Calculated properties

Compound; System; Theory; Remark; Stable charge across the gap of monoclinic HfO2 [e]
Hf on Si's site near the interface of monoclinic HfO2(001) on amorphous SiO2; 1.6 Å into the amorphous SiO2 from interface 2, at a site bonded to 4 O; TASK; "one site in one model; shallow levels aren't counted"; 0.00